formula; space group; method; lowest zone-center optical phonon frequency (negative if imaginary) [1/cm]
LiYSSe; #160; r²SCAN; 131.1